Computed values

HfZrFe2Ir2Al2 (space group P-4m2) / r2SCAN / Vzz at the Hf nucleus: -0.02 ×10²¹ V/m² / unsigned quadrupole coupling constant (QCC) of Hf: 1.60 MHz / Hf NQR frequency ν_NQR (highest line): 0.343 MHz
Pd4AuSe (space group C2/c) / r2SCAN / Vzz at the Au nucleus: 3.22 ×10²¹ V/m² / electric field gradient asymmetry η at the gold nucleus: 0.40 / unsigned quadrupole coupling constant (QCC) of Au: 42.6 MHz / Au NQR frequency ν_NQR (highest line): 21.8 MHz
Sr8PdIn2 (space group C2/m) / r2SCAN / Vzz at the Pd nucleus: 3.42 ×10²¹ V/m² / electric field gradient asymmetry η at the palladium nucleus: 0.58 / unsigned quadrupole coupling constant (QCC) of Pd: 54.6 MHz / Pd NQR frequency ν_NQR (highest line): 15.5 MHz / Vzz at the In nucleus: -7.70 ×10²¹ V/m² / electric field gradient asymmetry η at the indium nucleus: 0.70
BaAu2In5 (space group C2/m) / r2SCAN / Vzz at the Au nucleus: 5.77 ×10²¹ V/m² / electric field gradient asymmetry η at the gold nucleus: 0.80
Sc2IrAuGa4 (space group Amm2) / r2SCAN / Vzz at the Ir nucleus: 12.1 ×10²¹ V/m² / electric field gradient asymmetry η at the iridium nucleus: 0.06 / unsigned quadrupole coupling constant (QCC) of Ir: 239 MHz / Ir NQR frequency ν_NQR (highest line): 120 MHz / Vzz at the Au nucleus: 16.6 ×10²¹ V/m² / electric field gradient asymmetry η at the gold nucleus: 0.38
BaAuScS3 (space group P2_1/m) / r2SCAN / Vzz at the Au nucleus: 21.1 ×10²¹ V/m² / electric field gradient asymmetry η at the gold nucleus: 0.21
Cs2Hg2PdCl8 (space group C2/m) / r2SCAN+rVV10 / Vzz at the Hg nucleus: -49.6 ×10²¹ V/m² / electric field gradient asymmetry η at the mercury nucleus: 0.29
TiIrO4 (space group Cmmm) / r2SCAN / Vzz at the Ir nucleus: -21.9 ×10²¹ V/m² / electric field gradient asymmetry η at the iridium nucleus: 0.54